crystal, space group, case, theory, result
CaMgAu₂, No. 123, +3.6% shear strain between [100] and [001], PET-MAD-S 1.6 (machine-learned potential), lowest zone-center optical phonon frequency (negative if imaginary) 55.21 1/cm
InAl₂NAs₂, No. 8, -, PBEsol, calculated band gap 0.0 eV
MnCu, P4/mmm, on the lattice of MnPd, OFR2, net magnetic moment μ 0.0 μB/atom
TaTiWMo, No. 99, -, PBEsol, bulk elastic modulus 220 GPa
Cs₂TlCl₃, No. 71, "+1.5% biaxial strain in the (001) plane, other dimensions held", PBEsol, energy difference ΔE with respect to the unstrained lattice 1.925 meV atom⁻¹; half-trace of the in-plane stress tensor (compression negative) 0.526 GPa
MgPb₂SnTe₄, No. 12, -, LDA, ΔHf -0.4 eV per atom
palladium ditelluride, No. 58, -, PET-OMat-S (machine-learned potential), lowest zone-center optical phonon frequency (negative if imaginary) 53.81 1/cm
hafnium indium carbide, No. 166, -, HSE06, DOS near EF (about ±0.2 eV) 0.205 states/eV per atom; average vF 7.718 10⁵ m/s
CuAu₂BiSe₄, No. 121, -, SevenNet-0 (machine-learned potential), cell volume per atom 27 Å³/atom
CsKZrF₆, No. 149, -, PET-MAD-S 1.6 (machine-learned potential), ΔHf -3.7 eV per atom
KLi₆AsO₆, No. 166, -, PET-OMAD-S (machine-learned potential), lowest zone-center optical phonon frequency (negative if imaginary) 108.0 1/cm; average κL at 300 K 6.855 W/m·K; lattice thermal conductivity κ⊥ (normal to c) at 300 K 6.861 W/m·K; lattice thermal conductivity κL along c at 300 K 6.844 W/m·K; average κL at 300 K (isotopically pure) 6.948 W/m·K
KSbTe₂, No. 99, -, r²SCAN, cell volume per atom 40 Å³/atom